DFT results

[HSE06 hybrid DFT] interstitial H near the interface of nitrided SiO2 on the polar faces of 4H-SiC, 3.5 Å into the amorphous SiO2 from interface 1, the Si face, (0001), of 4H-SiC against nitrided SiO2, bonded to 1 C at charge +1, bonded to 1 Si at charge -1 (remark: one site in one model; its depth differs with its charge): total spin magnetization in charge state +1 = 0.00 Bohr magnetons, nearest-neighbour distance of the H atom (H–C), q = +1 = 1.082 Å, atomic charge of H in the intrinsic atomic orbital basis, charge state +1 = 0.22 e
[HSE06 hybrid DFT] oxygen adatom defect on an unsupported 2H-WSe2 monolayer with 2% in-plane biaxial tensile strain (remark: the same atoms are lower as another defect; such sites, shapes and spins missed their lab check): total spin moment, charge state 0 = 0.0 Bohr magnetons, minimum O–Se distance for defect charge 0 = 1.64 Å, height of oxygen above the surface atomic plane of the 2D layer (charge state 0) = 1.50 Å, Bader partial charge on the O atom, cell charge 0 = -1.00 e
[HSE06 hybrid DFT] Fe substitutional at the S site of freestanding single-layer 2H-WS2 (remark: such sites, shapes and spins missed their lab check): total spin moment, charge state +1 = 3 Bohr magnetons, minimum Fe–W distance for defect charge +1 = 2.63 Å, Bader partial charge on the Fe atom, cell charge +1 = 0.49 e, minimum Fe–W distance for defect charge 0 = 2.61 Å, Bader partial charge on the Fe atom, cell charge 0 = 0.46 e, total spin moment, charge state -1 = 5 Bohr magnetons
[HSE06 hybrid DFT] O vacancy with added NH near the a-Al2O3/a-InGaZnO4 interface, within non-crystalline InGaZnO4, 6.4 Å from interface no. 1 (remark: one site in one model): total spin magnetization in charge state +1 = 1 Bohr magnetons, Hirshfeld spin population of the most spin-polarized atom, N, charge state +1 = 0.68 Bohr magnetons
[HSE06 hybrid DFT] V_O near the a-Al2O3/a-InGaZn4O7 interface, d = 3.0 Å from interface 1 into a-Al2O3, local coordination 3 × Al (remark: one site in one model; the defect moves or rebonds away from this site): total spin magnetization in charge state +2 = 0.00 Bohr magnetons, d(Al–Al), shortest across the vacancy in the +2 charge state = 3.41 Å
[HSE06 hybrid DFT] Si dangling bond (backed by three N) with P in place of the Si near the interface of Si3N4 on the polar faces of GaN, interface 2 between GaN (N face, (000-1)) and amorphous Si3N4, 1.0 Å into the Si3N4 (remark: one site in one model): total spin magnetization in charge state -2 = 0.00 Bohr magnetons, nearest-neighbour distance of the P atom (P–N), q = -2 = 1.813 Å, atomic charge of P in the intrinsic atomic orbital basis, charge state -2 = 0.18 e
[HSE06 hybrid DFT] unsaturated bond on a Ga atom bonded to three As atoms, close to the interface of Al2O3 on In0.5Ga0.5As(110), 0.8 Å deep in In0.5Ga0.5As from interface 2, the bottom (110) face of In0.5Ga0.5As in contact with Al2O3 (remark: one site in one model): total spin magnetization in charge state 0 = 1 Bohr magnetons, nearest-neighbour distance of the Ga atom (Ga–As), q = 0 = 2.503 Å, atomic charge of Ga in the intrinsic atomic orbital basis, charge state 0 = 0.01 e, Hirshfeld spin population of the most spin-polarized atom, Ga, charge state 0 = 0.40 Bohr magnetons
[HSE06 hybrid DFT] In on Mo's site in free-standing monolayer 2H-MoTe2 (remark: may be a broken-symmetry spin state; such sites, shapes and spins missed their lab check): total spin moment, charge state -2 = 1 Bohr magnetons
[HSE06 hybrid DFT] vacancy of S beside a vacancy of S across the layer in free-standing monolayer GeS (puckered) (remark: such sites, shapes and spins missed their lab check): total spin moment, charge state +2 = 0.0 Bohr magnetons, total spin moment, charge state +1 = 1 Bohr magnetons, total spin moment, charge state 0 = 0.0 Bohr magnetons, total spin moment, charge state -1 = 1 Bohr magnetons, total spin moment, charge state -2 = 0.0 Bohr magnetons
[HSE06 hybrid DFT] In vacancy with added H near the amorphous HfO2/amorphous In2O3 interface, within non-crystalline In2O3, 3.0 Å from interface no. 1 (remark: one site in one model): total spin magnetization in charge state 0 = 2 Bohr magnetons, nearest-neighbour distance of the H atom (H–O), q = 0 = 0.981 Å, atomic charge of H in the intrinsic atomic orbital basis, charge state 0 = 0.37 e, Hirshfeld spin population of the most spin-polarized atom, O, charge state 0 = 0.91 Bohr magnetons
[HSE06 hybrid DFT] interstitial H near the interface of pseudomorphic Si0.5Ge0.5 on Si(001), 0.0 Å into the Si from interface 1, bonded to 1 Ge + 1 Si at charge +1, bonded to 1 Si at charge -1 (remark: one site in one model): total spin magnetization in charge state -1 = 0.00 Bohr magnetons, nearest-neighbour distance of the H atom (H–Si), q = -1 = 1.637 Å, atomic charge of H in the intrinsic atomic orbital basis, charge state -1 = -0.22 e
[HSE06 hybrid DFT] N dangling bond (backed by three Al) with added H near the interface of Al2O3 on Al0.25Ga0.75N(0001), N-face Al0.25Ga0.75N(000-1)/Al2O3, interface no. 2, 1.3 Å on the Al0.25Ga0.75N side (remark: one site in one model): total spin magnetization in charge state 0 = 0.00 Bohr magnetons
[rev-vdW-DF2 on r2SCAN+rVV10 geometries] one NO on free-standing 1L h-BN with a ring hexavacancy (6 edge atoms, one H each), TS geometry for crossing the membrane (remark: the molecule can also react with the sheet): total spin magnetic moment = 1 Bohr magnetons
[HSE06 hybrid DFT] Br on Se's site in free-standing monolayer InSe (remark: a carrier spreads over the cell; such sites, shapes and spins missed their lab check): total spin moment, charge state 0 = 1 Bohr magnetons, minimum Br–In distance for defect charge 0 = 2.83 Å, Bader partial charge on the Br atom, cell charge 0 = -0.58 e
[HSE06 hybrid DFT] Nb on Mo's site in free-standing monolayer 2H-MoS2 (remark: the spin is unsure; such sites, shapes and spins missed their lab check): total spin moment, charge state +1 = 2 Bohr magnetons
[HSE06 hybrid DFT] an N vacancy near the interface of Al2O3 on GaN(0001), 6.2 Å into the GaN from interface 2, the N face, (000-1), of GaN against Al2O3, at a site bonded to 4 Ga (remark: one site in one model): total spin magnetization in charge state +1 = 0.00 Bohr magnetons, d(Ga–Ga), shortest across the vacancy in the +1 charge state = 3.17 Å